Pb5STe4 in I4/mmm, +2% biaxial strain in the (001) plane, other dimensions held by PBEsol => mean electron effective mass 0.17 electron masses
wurtzite-derived ZnSiN₂, -3% uniaxial strain along [001] by PBEsol => mean electron effective mass 0.34 electron masses
Sc₂Ge₂Te₅ in P-3m1, -3.6% uniaxial strain along [0001] by GLLB-SC => mean electron effective mass 0.38 electron masses
spinel CoGa₂O₄ by vdW-DF-cx => mean electron effective mass 1.92 electron masses
La₃YO₆ in Pm, -1.5% biaxial strain in the (001) plane by SCAN => mean electron effective mass 1.21 electron masses
rutile ZnF₂, +2.4% biaxial strain in the (001) plane by PBE => mean electron effective mass 0.44 electron masses
GeZnO2 in Cmmm by PBE => mean electron effective mass 0.36 electron masses
Hf2SnSiO8 in I-4m2, +1% biaxial strain in the (100) plane by PBE => mean electron effective mass 0.56 electron masses
AuGaO3 in C2/c by PBE => mean electron effective mass 0.99 electron masses
ordered MoSe₀.₅Te₁.₅ in P3m1, -1.5% biaxial strain in the (0001) plane by PBE+D3(BJ) => mean electron effective mass 0.43 electron masses
GeSc₄Te₇ in P-3m1 by LDA => mean electron effective mass 0.59 electron masses
CdZn₅O₆ in Cm, +2.4% biaxial strain in the (100) plane, other dimensions held by PBE => mean electron effective mass 0.09 electron masses
ordered In₀.₇₅Ga₀.₂₅S, free-standing 2D crystal, +1% biaxial strain in its plane by PBEsol => mean electron effective mass 0.23 electron masses
Y₃AlO₆ in Cm, +2.4% biaxial strain in the (001) plane, other dimensions held by PBEsol => mean electron effective mass 0.45 electron masses
Cs4BiTaCl12 in R-3m by WC (remark: doubtful) => mean electron effective mass 2.79 electron masses
Li₂MnV₃O₈ in R3m, at 2 GPa by PBE (remark: doubtful: the gap is so narrow that the bands may be inverted) => mean electron effective mass 1.72 electron masses
MgV2O6 in C2/m by PBEsol (remark: doubtful) => mean electron effective mass 2.72 electron masses
ordered PbS₀.₄Se₀.₆ in R-3m by r2SCAN (remark: doubtful) => mean electron effective mass 0.16 electron masses
Sc2AlN3 in Immm by r2SCAN => mean electron effective mass 0.34 electron masses
wurtzite AlP in P6₃mc, -2.4% biaxial strain in the (11-20) plane by LDA => mean electron effective mass 0.32 electron masses
Ga2B2N3As in Pmm2, at 6 GPa by LDA => mean electron effective mass 0.41 electron masses
Ba₂TiPbO₆ in Fm-3m by TASK => mean electron effective mass 0.36 electron masses
ScGe₂SbS₅ in P3m1 by LDA => mean electron effective mass 0.78 electron masses
WS₂ in P6₃/mmc, -2.4% uniaxial strain along [11-20] by PBE+D3(BJ) (remark: doubtful) => mean electron effective mass 0.48 electron masses